First-principles data

Task: estimate the r²SCAN+rVV10 result for KZnSb (space group P63/mmc).
Answer: 3p-projected electron count per K site in the occupied bands 6.0, potassium 3p band centre (filled states only, valence band top at zero) -14.56 eV, 3d-projected electron count per Zn site in the occupied bands 10, zinc 3d band centre (filled states only, valence band top at zero) -7.32 eV, 5s-projected electron count per Sb site in the occupied bands 1.8 and antimony 5s band centre (filled states only, valence band top at zero) -9.08 eV

Q: What does r2SCAN meta-GGA give for LaWN3 (space group Pmc21)?
A: The avg. Bader vol. (La) is 18.0 Å³, the avg. Bader vol. (W) is 9.7 Å³ and the avg. Bader vol. (N) is 12.6 Å³.

Task: estimate the HSE06 hybrid DFT result for Fr4Br3Cl (space group Pm-3m).
Answer: calculated lowest direct bandgap 5.07 eV, calculated fundamental gap including spin–orbit effects 4.78 eV and calculated smallest same-k valence-to-conduction gap with SOC 4.78 eV

Q: What does r²SCAN+rVV10 give for Ta4BTe8 (space group Pbam)?
A: The second-order elastic constant C44 is 41.9 GPa, the second-order elastic constant C55 is 20.8 GPa and the second-order elastic constant C66 is 40.7 GPa.

Q: What does r²SCAN+rVV10 give for (N2H6)(HPO3F)2 (space group C2/c)?
A: The K0 is 32 GPa.

Q: What does r2SCAN meta-GGA give for Sc2MgGaN (space group P4/mmm)?
A: The ΔHf is -1.08 eV per atom.

Task: estimate the r2SCAN meta-GGA result for magnesium perchlorate (space group P2_1/c).
Answer: ratio of bulk to shear moduli (K/G) 1.58, longitudinal wave velocity 4.96 km s⁻¹, shear sound velocity 2.90 km s⁻¹, average elastic wave velocity vm 3.22 km s⁻¹, Debye temperature 409 K and κph,min 1.1 W m-1 K-1

Q: What does r2SCAN meta-GGA give for Ti4AuSnN2 (space group P-6m2) (remark: metallic, and in good metals electrons carry most of the heat)?
A: The ratio of bulk to shear moduli (K/G) is 2.09, the longitudinal wave velocity is 5.95 km s⁻¹, the shear sound velocity is 3.22 km s⁻¹, the average elastic wave velocity vm is 3.59 km s⁻¹, the Debye temperature is 446 K and the κph,min is 1.2 W m-1 K-1.

Q: What does r2SCAN meta-GGA give for Ag3Bi4S8 (space group C2/m)?
A: The ρλ along the worst axis is 49.1 ×10⁻¹⁶ Ω m².

Task: estimate the r2SCAN meta-GGA result for WNi8Pt3 (space group Pm).
Answer: nearest-neighbour Ni–Ni distance 2.41 Å, closest Ni–Pt contact distance 2.53 Å and closest W–Ni contact distance 2.58 Å

Q: What does r²SCAN+rVV10 give for Sn2Sb2Te5 (space group P-3m1)?
A: The 5s-projected electron count per Sn site in the occupied bands is 1.8, the barycentre of the filled part of the Sn 5s band referenced to the Fermi energy is -6.53 eV, the 5p-projected electron count per Sn site in the occupied bands is 2.1, the 5s-projected electron count per Sb site in the occupied bands is 1.9, the barycentre of the filled part of the Sb 5s band referenced to the Fermi energy is -9.42 eV and the 5p-projected electron count per Sb site in the occupied bands is 2.8.

Q: What does r²SCAN + SOC give for (NO)(BrF4) (space group I4cm)?
A: The VB spin splitting is 0.00 meV and the conduction-band spin splitting is 0.00 meV.